DFT results

Within PET-OMat-S (machine-learned potential), rhombohedral Co₃Ni₂Cu₂ intermetallic (R3m) (at p = 9 GPa) is found to have a volume per atom of 10.6 A^3/atom.

orthorhombic Ba1 Bi1 Cu1 S2 Se1 (Cmcm) was studied in r2SCAN meta-GGA, where its volume per atom equals 25.5 A^3/atom.

Within DFT (PBEsol), IrAgNi2Al4 (R-3m) is found to have a volume per atom of 13.2 A^3/atom.

Within PET-MAD-S 1.6+D3(BJ) (machine-learned potential), monoclinic Cd2 Pb2 S1 Se3 (Cm) is found to have a volume per atom of 24.9 A^3/atom.